{"compound": "cobalt gold silicide (CoAuSi4)", "space_group": "R-3m", "system": "+1.6% biaxial strain in the (10-10) plane, other dimensions held", "method": "PET-OMAD-S (machine-learned potential)", "ΔE vs. the undeformed cell [meV/atom]": 6.768, "avg. in-plane stress (+ = tension) [GPa]": 4.442}
{"compound": "cubic perovskite SrWO3", "method": "PET-OMAD-S (machine-learned potential)", "lowest ω_opt(Γ) (< 0 if imaginary) [cm⁻¹]": 78.54}
{"compound": "titanium niobium oxide (TiNb3O8)", "space_group": "Immm", "system": "at 16 GPa", "method": "PBEsol", "calculated band-gap energy [eV]": 0.0}
{"compound": "Sn3MgO4", "system": "sheet", "method": "PBE+D3(BJ)", "calculated band-gap energy [eV]": 2.6}